rev-vdW-DF2 run on Cl atom transfer from adsorbed CH3Cl to the Si-terminated (112) surface of tetragonal MoSi2, leaving CH3* finished: d_TS(C-Cl), breaking bond = 2.30 Å, magnitude of the imaginary frequency at the transition state in the rigid-slab approximation = 332 cm⁻¹, net Bader charge of the adsorbate at the transition state = -0.35 e, ZPE difference between transition state and initial state = -0.07 eV
rev-vdW-DF2 run on loss of one Cl atom from adsorbed CH3Cl to the surface, forming CH3* and Cl*, on Si-terminated CoSi2(111) finished: d_TS(C-Cl), breaking bond = 2.40 Å, magnitude of the imaginary frequency at the transition state in the rigid-slab approximation = 385 cm⁻¹, net Bader charge of the adsorbate at the transition state = -0.38 e, ZPE difference between transition state and initial state = -0.07 eV